First-principles data

IrPd₄RuSi₃ (space group Amm2)
functional: HSE
calculated band gap: 0.0 eV

AlC₄O₂F₂ (space group P-1)
functional: SOGGA
calculated band gap: 0.0 eV

C₂H₉N₄O₄P (space group Cc)
functional: HISS
calculated band gap: 7.2 eV

SnPtTe4 (space group Imma)
functional: LDA+SOC
calculated band gap: 0.0 eV

C₁₈H₁₂N₂Se₂ (space group P-1), under 4 GPa
functional: HSE06+D3(BJ)
calculated band gap: 0.0 eV

C₂N₄O₄S₃ (space group C2/c)
functional: r2SCAN+D3(BJ)
calculated band gap: 1.9 eV

Zr2PdSi2 (space group C2/m)
functional: r²SCAN
calculated band gap: 0.0 eV

CdN₃ (space group P2₁/c)
functional: revM06
calculated band gap: 3.5 eV

GaNaCl₃Br (space group Cm), uniaxial ε_[010] = -3.6%, ε⊥ = 0
functional: GW (G0W0@HSE06)
calculated band gap: 7.2 eV

Mg3SSe2 (space group P3m1)
functional: HSE
calculated band gap: 3.8 eV

FeMg₆S₆O₂ (space group I4/mmm)
functional: HSE
calculated band gap: 1.0 eV

As₂S₇ (space group P-1), lattice parameters set to P₂S₇ values
functional: HSE06+D3(BJ)
calculated band gap: 2.0 eV

VTi₂SSe₅ (space group P3m1)
functional: TM
calculated band gap: 0.0 eV

SnH₈ (space group I-4m2), under 1 GPa
functional: LDA
calculated band gap: 4.0 eV

YNi2O6 (space group P-31m)
functional: r²SCAN
calculated band gap: 0.0 eV

CdMg₂I₆ (space group C2/m), under 8 GPa
functional: HSE06+D3
calculated band gap: 2.9 eV